Calculated properties

compound & system & functional & remark & nuclear quadrupole coupling constant C_Q of ¹⁷O [MHz] \\
\hline
reduced-density amorphous InGaZnO$_{4}$ (ρ = 4.75 g cm⁻³) & O atom (bonded to 2 In and 1 Zn; 3.92 Å from the defect) at an O vacancy holding two H (charge +2; as one H on metal and a hydroxyl; the missing O was bonded to 2 In and 1 Ga; nearest metals Ga at 1.7 Å, In at 2.0 Å, In at 2.4 Å, Ga at 3.3 Å and Zn at 3.8 Å) & LAK on r2SCAN geometries & such values missed their lab check; a learned potential made the glass & 4.15 \\